First-principles data

DFT-HSE06 predicts that oxygen vacancy with incorporated nitrogen near the interface between amorphous HfO2 and the amorphous InGa3Zn2O8 beneath it (2.0 Å from interface 1 on the amorphous HfO2 side) (remark: one site in one model; includes a wider rearrangement of the stack; a lower state of another sort isn't counted; a lower structure may be missing; the defect moves or rebonds away from this site; not checked against measurements) has a dissociation energy for release of a free N atom, EF = E_VBM of a-InGa3Zn2O8 of 9.64 eV and a N binding energy with EF at midgap of a-InGa3Zn2O8 (free-atom reference, positive = bound) of 5.35 eV. HSE06+D3(BJ) gives an O vacancy with added N near the interface of amorphous Al2O3 on monolayer WSe2 (1.7 Å into the amorphous Al2O3 from interface 1) (remark: one site in one model; not checked against measurements) a binding energy of N relative to a free N atom (positive if bound), charge state +1 before and after binding of 4.53 eV, a binding energy of N relative to a free N atom (positive if bound), charge state 0 before and after binding of 4.77 eV, a binding energy (positive if bound) relative to a free N atom, Fermi level at mid-gap of monolayer WSe2 of 5.89 eV and a binding energy relative to a free N atom, positive if bound, Fermi level at the conduction-band bottom of 1L WSe2 of 6.77 eV. DFT-HSE06 gives an O vacancy with one extra N atom near the interface between (001)-oriented bixbyite In2O3 and an amorphous Al2O3 overlayer (2.4 Å inside the bixbyite In2O3 layer, measured from interface 1) (remark: one site in one model; the defect moves or rebonds away from this site; includes a wider rearrangement of the stack; an unsure charge correction; not checked against measurements) a binding energy with respect to free atomic nitrogen for a mid-gap Fermi level in bixbyite-type In2O3 (positive means favourable) of 3.06 eV. DFT-r2SCAN predicts that oxygen vacancy with incorporated nitrogen near the interface between amorphous ZrO2 and the amorphous Al2O3 beneath it (0.1 Å from interface 1 on the amorphous Al2O3 side) (remark: one site in one model; the defect moves or rebonds away from this site; a lower structure may be missing; includes a wider rearrangement of the stack; its depth differs with its charge; not checked against measurements) has a binding energy of N relative to a free N atom (positive if bound), charge state +2 before and after binding of 1.07 eV. DFT-r2SCAN predicts that oxygen vacancy with incorporated nitrogen near the interface between amorphous Hf0.5Zr0.5O2 and the amorphous SiO2 beneath it (1.2 Å from interface 1 on the amorphous Hf0.5Zr0.5O2 side) (remark: one site in one model; a nearby site is lower; a lower state of another sort isn't counted; a lower structure may be missing; the defect moves or rebonds away from this site; includes a wider rearrangement of the stack; its depth differs with its charge; not checked against measurements) has a binding energy of N relative to a free N atom (positive if bound), charge state +2 before and after binding of 2.49 eV.